Compound & Space group & Case & Method & Remark & Result \\
\hline
a-InGaZnO$_4$ at a low density of 4.75 g/cm³ & - & O atom (bonded to 2 In and 1 Ga; 2.85 Å from the defect) at an O vacancy (charge +2; the missing O was bonded to 1 In and 2 Ga; nearest metals In at 2.0 Å, Ga at 2.7 Å, Ga at 3.0 Å, Ga at 3.2 Å and Ga at 3.7 Å) & r2SCAN & not checked against measurements; a learned potential made the glass; includes a lasting rearrangement of the glass; without the cell's charged background, about 0.2 eV higher per unit of positive charge; with the core hole its sign may differ & initial-state O 1s core-level shift (CLS) from the mean O binding energy in the defect-free film 0.51 eV; O 1s BE shift (initial state only, same atom, defective minus pristine) 0.07 eV \\
amorphous InGaZnO_x (In/Ga/Zn molar ratio 4/1/1) & - & O atom (neighbours Zn at 1.97 Å (which has 4 O), Zn at 2.08 Å (5 O), In at 2.12 Å (5 O), In at 2.21 Å (6 O)), defect-free, melt-quenched sample 4, broadened by 1 eV, energy scale aligned to the experimental peak of ZnO & r2SCAN with half a core hole & such values missed their lab check; a learned potential made the glass & oxygen K-edge photoabsorption onset (defined by σ reaching 0.25 Mb) 531.84 eV; centroid energy of the O K-edge absorption spectrum between 528 and 548 eV 538.44 eV; O K-edge XANES peak energy (peak 1 of 2) 534.4 eV; O K-edge XAS peak position (peak 2 of 2) 538.8 eV \\
hydroxylated α-Al$_2$O$_3$(0001) termination with 15.3 μ-OH/nm² & - & C atom (bonded to 2 H, C and Zn; one of 2 alike) of intact adsorbed ZnEt2, adsorbed at a surface density of 0.73 × 10¹⁴ per cm² & r2SCAN on r2SCAN+rVV10 geometries & - & ground-state Bader charge of C -0.30 e; Q$_{Bader}$ of C (final state, incl. core-hole charge) -1.13 e; number of electrons gained by the adsorbate on core-hole formation from Bader analysis, which overestimates the charge transfer 0.10 \\
tetragonal ordered Ge$_{0.25}$Si$_{0.75}$ & P$\bar{4}$m2, no. 115 & interstitial platinum atom, chemically ordered alloy & r2SCAN & may be far off, from a poor partition & Q$_{Bader}$(Pt), q = 0 -1.37 e \\
gaseous [VEt4]2 & - & - & PBE0-D3(BJ) & a ground state's spin is unsure; a species has a lower, rearranged form & dipole moment 0.11 D; orbital energy of the HOMO -6.08 eV; calculated E$_{LUMO}$ − E$_{HOMO}$ 4.26 eV; E$_{ZPE}$ 1332.4 kJ/mol; standard molar entropy S°_m(298 K) 891 J/(mol K); wavenumber of the strongest IR-active mode in the harmonic approximation 3024 1/cm \\
α-cristobalite SiO$_2$(101) surface with 4.9 single silanol groups per nm² & - & band of the O-H stretch of weakly hydrogen-bonded OH bonded to Si (the higher in wavenumber of 2 such; 2 modes per cell) at the reacting site after the step O-H* + HfCl4 → O-HfCl3* + HCl, cell covering 1.6 square nanometres & r2SCAN+rVV10 & such values missed their lab check in r2SCAN+rVV10; the product may have lower forms & intensity-weighted average harmonic wavenumber 3780 1/cm; harmonic wavenumber ν̃ of the deuterated analogue (D instead of H) 2754 1/cm \\
aluminum nitride (AlN) & - & interstitial lithium atom & HSE06 & - & shortest Li–N separation, defect charge +1 1.93 Å \\
interstitial C at the (110) twin boundary in NiSi with the MnP structure & - & ground-state solute position, one solute per 0.68 nm² of boundary & r2SCAN & - & d$_{min}$(C-Si) at the C solute 1.84 Å; d$_{min}$(C-Ni) at the C solute 1.96 Å; q$_{Bader}$ of the C solute -2.33 e; site volume of the C solute from Voronoi tessellation 8.3 Å³ \\
Co vacancy on Si-terminated fluorite CoSi2(311) & - & most stable termination, unreconstructed & RPBE & the same calculation in r2SCAN missed its lab check on pure metals' adatoms; a lower path may exist; a lower form of the defect may exist; may depend on the cell's size; this ideal face wouldn't be stable in equilibrium & energy barrier to migration parallel to [0$\bar{1}$1] 0.90 eV \\
bare W(110) & - & reaction Mo(NMe2)4 → C8H23MoN4* + H* (by C-H scission; Mo(NMe2)4 = tetrakis(dimethylamido)molybdenum) at a full inhibitor layer of aniline (bound by aniline → C6H6N* + ½ H2; 2.0 per nm²), 1.48 nm² cell & r2SCAN+rVV10 & an unconfirmed saddle & Bader charge of the reacting W atom at the transition state 0.20 e; Bader charge of the reacting C atom at the transition state 0.15 e; Bader charge of the reacting H atom at the transition state -0.15 e \\
pristine (001) facet of C54-type TiSi$_2$ & - & Mo atom (in ClMoO2; bonded to 2 O and Cl, and to 2 Si and Ti of the surface) of reacted MoO2Cl2 (split into ClMoO2 (on Si and Ti) and Cl (on Ti)), adsorbed at a surface density of 0.64 × 10¹⁴ per cm² & RPBE ΔSCF on r2SCAN+rVV10 geometries & not checked against measurements; the thin slab distorts; the surface is metastable, as it has a lower form; other products may be lower; less sure for a transition metal in a compound & vacuum-referenced Mo 3d5/2 binding-energy shift (work function of the adsorbate-free surface added) vs. gas-phase MoO$_2$Cl$_2$ (Mo bonded to 2 O and 2 Cl) -6.98 eV \\
the reaction cyclo[C(CHCH3)CHCHCHCH]* + O* → cyclo[C(CHCH2)CHCHCHCH]* + OH* on Rh(211) & - & - & rev-vdW-DF2 & not checked against measurements & reaction energy with each species adsorbed separately -0.46 eV \\